Calculated properties

When cubic cadmium fluoride is calculated with DFT (r2SCAN), the Poisson's ratio from the Hill-averaged bulk and shear moduli is 0.361, the polycrystalline longitudinal sound velocity is 5.048 km s⁻¹, the shear sound speed (polycrystalline) is 2.357 km s⁻¹ and the Debye temperature (elastic) is 334.7 K. Measurements on CdF2 (Fm-3m) find a Poisson's ratio of 0.358 (fluorite, 295 K, Hill average of single-crystal constants, ultrasonic pulse), a longitudinal speed of sound of 4.838 km/s (fluorite, 295 K, Hill average of single-crystal constants, ultrasonic pulse), a transverse speed of sound of 2.274 km/s (fluorite, 295 K, Hill average of single-crystal constants, ultrasonic pulse) and a Debye temperature of 328 K.

We ran hybrid DFT (HSE06) on cubic Zr-Zn compound Zr3Zn in Pm-3m, no. 221 and found that its Poisson's ratio from the Hill-averaged bulk and shear moduli is 0.280, its polycrystalline longitudinal sound velocity is 4.860 km s⁻¹, its shear sound speed (polycrystalline) is 2.686 km s⁻¹ and its Debye temperature (elastic) is 324.9 K.

We ran vdW-DF-C09 on cubic YSeCl in F-43m, no. 216 and found that its Poisson's ratio from the Hill-averaged bulk and shear moduli is 0.372.

We ran DFT (r2SCAN) on cubic platinum diselenide in Fd-3m, no. 227 and found that its Poisson's ratio from the Hill-averaged bulk and shear moduli is 0.286, its polycrystalline longitudinal sound velocity is 3.155 km s⁻¹, its shear sound speed (polycrystalline) is 1.727 km s⁻¹ and its Debye temperature (elastic) is 199.1 K.

We ran DFT (r2SCAN) on monoclinic gadolinium rubidium thallium sulfide (Gd3Rb2TlS6) in C2/m, no. 12 and found that its Poisson's ratio from the Hill-averaged bulk and shear moduli is 0.248, its polycrystalline longitudinal sound velocity is 3.991 km s⁻¹, its shear sound speed (polycrystalline) is 2.311 km s⁻¹ and its Debye temperature (elastic) is 252.6 K.

We ran vdW-DF2 on cubic Cs3SO4Cl in P-43m, no. 215 and found that its Poisson's ratio from the Hill-averaged bulk and shear moduli is 0.329, its polycrystalline longitudinal sound velocity is 3.396 km s⁻¹, its shear sound speed (polycrystalline) is 1.714 km s⁻¹ and its Debye temperature (elastic) is 189.0 K.

We ran DFT-PBEsol on orthorhombic La-Pd-Pt compound La2PdPt in Amm2, no. 38 and found that its Poisson's ratio from the Hill-averaged bulk and shear moduli is 0.382, its polycrystalline longitudinal sound velocity is 3.394 km s⁻¹, its shear sound speed (polycrystalline) is 1.484 km s⁻¹ and its Debye temperature (elastic) is 171.9 K.

When rhombohedral strontium thorium chloride (SrThCl6) in R-3, no. 148 is calculated with DFT-PBEsol (remark: doubtful: two programs disagree under PBEsol), the Poisson's ratio from the Hill-averaged bulk and shear moduli is 0.223.

When cubic platinum indium gallium germanide (Pt4InGa3Ge4) in P-43m, no. 215 is calculated with DFT-PBEsol, the Poisson's ratio from the Hill-averaged bulk and shear moduli is 0.406, the polycrystalline longitudinal sound velocity is 3.896 km s⁻¹, the shear sound speed (polycrystalline) is 1.548 km s⁻¹ and the Debye temperature (elastic) is 198.7 K.

When ScIrCoGa in F-43m is calculated with hybrid DFT (HSE06), the Poisson's ratio from the Hill-averaged bulk and shear moduli is 0.254, the polycrystalline longitudinal sound velocity is 5.566 km s⁻¹, the shear sound speed (polycrystalline) is 3.195 km s⁻¹ and the Debye temperature (elastic) is 437.4 K.

We ran DFT-PBEsol on cubic Y6SnSiC2 in Fm-3m, no. 225 and found that its Poisson's ratio from the Hill-averaged bulk and shear moduli is 0.198, its polycrystalline longitudinal sound velocity is 5.830 km s⁻¹, its shear sound speed (polycrystalline) is 3.578 km s⁻¹ and its Debye temperature (elastic) is 419.5 K.

When cubic Hf-Ru-Rh-Al compound HfRuRhAl in F-43m, no. 216 is calculated with DFT-PBEsol, the Poisson's ratio from the Hill-averaged bulk and shear moduli is 0.278, the polycrystalline longitudinal sound velocity is 5.675 km s⁻¹, the shear sound speed (polycrystalline) is 3.146 km s⁻¹ and the Debye temperature (elastic) is 424.0 K.

We ran hybrid DFT (HSE06) on cubic Hf-Cu-Zn compound HfCu4Zn in F-43m, no. 216 and found that its Poisson's ratio from the Hill-averaged bulk and shear moduli is 0.284, its polycrystalline longitudinal sound velocity is 4.723 km s⁻¹, its shear sound speed (polycrystalline) is 2.595 km s⁻¹ and its Debye temperature (elastic) is 359.1 K.

We ran DFT-PBEsol on B1 strontium selenide and found that its Poisson's ratio from the Hill-averaged bulk and shear moduli is 0.235, its polycrystalline longitudinal sound velocity is 4.262 km s⁻¹, its shear sound speed (polycrystalline) is 2.508 km s⁻¹ and its Debye temperature (elastic) is 267.1 K.

We ran DFT-PBEsol on B2 ScAl in Pm-3m, no. 221 and found that its Poisson's ratio from the Hill-averaged bulk and shear moduli is 0.268.